- Hf2Ag7Au (Amm2): SOGGA formation energy -0.02 eV per atom